{"compound": "Li23Nb8O32", "space_group": "Cm", "method": "DFT-r2SCAN", "remark": "the magnetic order is undecided", "net spin moment [Bohr magnetons per atom]": 0.02}
{"compound": "potassium tungsten telluride (KW6Te8)", "space_group": "R-3, #148", "method": "DFT-r2SCAN", "shear modulus G [GPa]": 21, "E [GPa]": 53}
{"compound": "SiCl2", "space_group": "Cmcm, #63", "system": "(310) facet", "method": "r²SCAN+rVV10", "remark": "perhaps lowered by a distortion", "γ_surf [J/m^2]": 0.07}
{"compound": "strontium thorium tin carbide (Sr2Th3Sn3C)", "space_group": "P63/mcm, #193", "method": "DFT-r2SCAN", "cell volume per atom [Å^3/atom]": 29.1}